Simulation summary

HISS predicts that oxygen vacancy (V_O) close to the interface between amorphous La2O3 and amorphous SiO2 (2.9 Å into the amorphous La2O3 from interface 2, at a site bonded to 4 La) (remark: one site in one model; the glass itself may hold the carrier; includes a wider rearrangement of the stack; the carrier is trapped on other atoms nearby; not converged with the cell's size; the same calculation in HSE06 missed its lab check) has a trap energy ET − EV for the +1/0 transition, with respect to the a-La2O3 valence band of 4.90 eV.